With DFT-PBEsol, we obtain for the point defect Lu_Y (15-fold site) in Sn3Y5 (space group P6_3/mcm, #193) (on 1 of 20 sublattice sites) a ΔE_sub of 0.26 eV.

Calculations on the point defect Sn_Al (next to 4 P) in Al4P3As (space group P-4m2, #115) (on 1 of 16 sublattice sites) with DFT (r2SCAN) yield a lattice parameter a of 3.938 Å, a unit cell dimension c of 11.05 Å, an average nearest-neighbor distance at the 4-coordinate dopant site of 2.561 Å and a relative change in volume per atom of 1.403 %.

With TASK, we obtain for Pd6MnSb (space group P4/mmm, #123) a near-Fermi-level density of states (DOS, window half-width ≈ 0.4 eV) of 0.564 states/eV per atom, a spin polarization around the Fermi energy of -1.70 % and a largest local magnetic moment (spin contribution) of 4.356 Bohr magnetons.

With r2SCAN+D3(BJ), we obtain for the point defect In_Ga^0 (next to 1 Ga and 3 Se) in Ga5In3Te4Se4 (space group Pm, #6) (32-site supercell) a calculated maximum bandgap in the neighbourhood of the Fermi energy of 0.896 eV and a calculated highest occupied to lowest unoccupied eigenvalue gap of 0.896 eV.